Computed values

r2SCAN with HSE06 band edges run on Zn4P6N12S (I-43m), Zn-site Nd finished: FWHM at 300 K of the luminescence from hole capture by a centre of charge 0 = 0.61 eV
HSE run on Ta2Pd3Se8 (Pbam), Pd vacancy, site 2a at 0 0 0 finished: ε(-1/-2) − E_v = 1.01 eV, E_c − ε(-1/-2) = 0.22 eV
r²SCAN run on CaAl12Si4O27 (P-3), (11-22) facet, top layer O (out of 3 O), then a half layer of O, 2 O (out of 3 O) and O, from the bulk band edges finished: ionization energy = 8.1 eV
r²SCAN run on trigonal Y2O2S, (0001) facet, top layer O, then Y finished: outward shift δz of outer O atoms with respect to mid-slab = 0.01 angstrom